HfZrSi2 in P4/mmm, +3% uniaxial strain along [100] by DFT-r2SCAN (remark: without LO-TO splitting) -> ω_max(Γ) 360 cm⁻¹
YV2Co2 in I4/mmm by MACE-MPA-0 (machine-learned potential) (remark: doubtful: it relaxed to a cell whose proportions differ from the given one's by over 8%; without LO-TO splitting) -> ω_max(Γ) 177 cm⁻¹
CsScH2P2O8 in P21/c, ε_[100] = +4.5%, uniaxial by DFT-r2SCAN (remark: without LO-TO splitting) -> ω_max(Γ) 3653 cm⁻¹
Hf3ZrO8 in P-4m2, -1% biaxial strain in the (110) plane by DFT-PBEsol (remark: without LO-TO splitting) -> ω_max(Γ) 675 cm⁻¹
AgLiIn2Te4 in I-4 by PET-OMat-S+D3(BJ) (machine-learned potential) (remark: without LO-TO splitting) -> ω_max(Γ) 341 cm⁻¹
Ge3SeTe2 in I4/mmm by DFT-PBEsol (remark: without LO-TO splitting) -> ω_max(Γ) 125 cm⁻¹
MnIr3Ga4 in Im-3m by PET-OMat-S (machine-learned potential) (remark: not the ground state; without LO-TO splitting) -> ω_max(Γ) 238 cm⁻¹
CdSiCl6 in R-3 by DFT-PBEsol (remark: without LO-TO splitting) -> ω_max(Γ) 380 cm⁻¹
Ta2WN3 in P-6 by PET-OMat-S (machine-learned potential) (remark: without LO-TO splitting) -> ω_max(Γ) 662 cm⁻¹
Pt8Cu in I4/mmm by GFN1-xTB (tight binding) (remark: without LO-TO splitting) -> ω_max(Γ) 141 cm⁻¹
CoNiAl6 in P-6m2 by MACE-MPA-0 (machine-learned potential) (remark: without LO-TO splitting) -> ω_max(Γ) 406 cm⁻¹
C8H6F3NO in P-1, under 3 GPa pressure by rVV10 (remark: without LO-TO splitting) -> ω_max(Γ) 3326 cm⁻¹